r2SCAN+rVV10 with PBEsol's Born charges and ε∞ predicts that Sn-doped rutile TiO2 (3 Sn replacing Ti in 8 formula units) (one quasi-random cell, stress-free, space group Imm2, the ideal rutile cell's axes a ≤ b, single domain at 0 K and fixed strain) (remark: this method missed its lab check; functionals give different space groups; the cell is polar, so this may be a frozen ferroelectric's response; undoped rutile TiO2 comes out much too soft) has an average static dielectric constant of 50.2, an ε_a(0) of 52.6, a static dielectric constant along b of 52.6 and a c-axis static κ of 45.4.
r²SCAN gives polar orthorhombic (Pca21) ZrO2 with Ce on 12.5% of the cation sites ((111) film at 0% biaxial strain, one quasi-random Zr28Ce4O64 cell) (remark: not checked against measurements) an orientationally averaged static dielectric constant, clamped cell of 28.9, a κ along the surface normal of the film (static, fixed strain) of 28.8, a mean electronic dielectric constant of 5.29, an ε_a at fixed strain (static, long axis) of 23.9, a static dielectric constant along b at fixed strain of 30.3 and a static dielectric constant along the polar c axis at fixed strain of 32.5.